Simulation summary

Task: estimate the HISS result for W on Ga's site with added H near the interface of amorphous SiO2 on amorphous InGaZnO4 (model 2) (1.8 Å into the amorphous InGaZnO4 from interface 1) (remark: one site in one model; includes a wider rearrangement of the stack; an unsure charge correction; the passivant doesn't stay bonded at the defect; not checked against measurements).
Answer: binding energy (positive if bound) relative to a free H atom (charge +3 before and after) 1.79 eV, binding energy (positive if bound) relative to a free H atom (Fermi level at the VBM of amorphous InGaZnO4) 5.66 eV, binding energy (positive if bound) relative to a free H atom (Fermi level at mid-gap of amorphous InGaZnO4) 3.88 eV and binding energy (positive if bound) relative to a free H atom (Fermi level at the CBM of amorphous InGaZnO4) 2.75 eV

Q: What does DFT-r2SCAN give for the P_Si–H complex near the Si(001)/SiO2 interface (7.8 Å into the Si from interface 1) (remark: one site in one model; not checked against measurements)?
A: The binding energy (positive if bound) relative to a free H atom (charge +1 before and after) is 0.85 eV.

Task: estimate the DFT-r2SCAN result for a Ge dangling bond (backed by three Ge) with added H near the interface of GeO2 on Ge(110) (0.9 Å into the Ge from interface 1) (remark: one site in one model; a lower structure may be missing; not checked against measurements).
Answer: binding energy (positive if bound) relative to a free H atom (charge 0 before and after) 3.12 eV, binding energy (positive if bound) relative to a free H atom (Fermi level at the VBM of Ge) 3.03 eV, binding energy (positive if bound) relative to a free H atom (Fermi level at mid-gap of Ge) 2.90 eV and binding energy (positive if bound) relative to a free H atom (Fermi level at the CBM of Ge) 2.77 eV

Q: What does DFT-HSE06 give for oxygen vacancy with incorporated hydrogen near the interface between amorphous ZrO2 and the amorphous Al2O3 beneath it (0.1 Å into the amorphous Al2O3 from interface 1) (remark: one site in one model; a nearby site is lower; a lower state of another sort isn't counted; not checked against measurements)?
A: The binding energy (positive if bound) relative to a free H atom (charge 0 before and after) is 3.43 eV.

Q: What does DFT-r2SCAN give for the oxygen vacancy with an added hydrogen atom near the interface of Al2SiO5 deposited on GaN(0001) (0.8 Å into the amorphous Al2SiO5 from interface 1, the Ga face, (0001), of GaN against Al2SiO5) (remark: one site in one model; not checked against measurements)?
A: The binding energy (positive if bound) relative to a free H atom (charge +1 before and after) is 3.53 eV and the binding energy (positive if bound) relative to a free H atom (Fermi level at the CBM of GaN) is 3.36 eV.

Task: estimate the DFT-r2SCAN result for W on Ga's site with added H near the interface of amorphous Al2O3 on β-Ga2O3(-201) (2.3 Å into the β-Ga2O3 from interface 1) (remark: one site in one model; not checked against measurements).
Answer: binding energy (positive if bound) relative to a free H atom (charge 0 before and after) 1.47 eV

Task: estimate the DFT-r2SCAN result for Al on Si's site with added H near the interface of nitrided SiO2 on the polar faces of 4H-SiC (0.5 Å into the 4H-SiC from interface 1, the Si face, (0001), of 4H-SiC against nitrided SiO2) (remark: one site in one model; not checked against measurements).
Answer: binding energy (positive if bound) relative to a free H atom (charge -1 before and after) 2.05 eV and binding energy (positive if bound) relative to a free H atom (Fermi level at the CBM of 4H-SiC) 3.31 eV

Task: estimate the HISS result for N_O with added H near the a-Al2O3/a-InGaZnO4 interface (0.6 Å into the amorphous InGaZnO4 from interface 2) (remark: one site in one model; not checked against measurements).
Answer: binding energy (positive if bound) relative to a free H atom (charge 0 before and after) 4.56 eV and binding energy (positive if bound) relative to a free H atom (Fermi level at the CBM of amorphous InGaZnO4) 3.92 eV

Q: What does DFT-r2SCAN give for As on Ga's site with added H near the interface of Al2O3 on cation-terminated In0.5Ga0.5As(001) (9.3 Å into the In0.5Ga0.5As from interface 2, the lower cation-terminated (001) face of In0.5Ga0.5As against Al2O3) (remark: one site in one model; the passivant doesn't stay bonded at the defect; not checked against measurements)?
A: The binding energy (positive if bound) relative to a free H atom (charge +1 before and after) is 2.13 eV, the binding energy (positive if bound) relative to a free H atom (Fermi level at the VBM of In0.5Ga0.5As) is 2.13 eV, the binding energy (positive if bound) relative to a free H atom (Fermi level at mid-gap of In0.5Ga0.5As) is 2.13 eV and the binding energy (positive if bound) relative to a free H atom (Fermi level at the CBM of In0.5Ga0.5As) is 2.13 eV.

Q: What does DFT-r2SCAN give for Ge on Ga's site with added H near the interface of SiO2 on the polar faces of GaN (3.2 Å into the GaN from interface 1, the Ga face, (0001), of GaN against SiO2) (remark: one site in one model; not checked against measurements)?
A: The binding energy (positive if bound) relative to a free H atom (charge +1 before and after) is 0.86 eV, the binding energy (positive if bound) relative to a free H atom (charge 0 before and after) is 0.46 eV, the binding energy (positive if bound) relative to a free H atom (Fermi level at the VBM of GaN) is 2.61 eV, the binding energy (positive if bound) relative to a free H atom (Fermi level at mid-gap of GaN) is 1.43 eV and the binding energy (positive if bound) relative to a free H atom (Fermi level at the CBM of GaN) is 0.73 eV.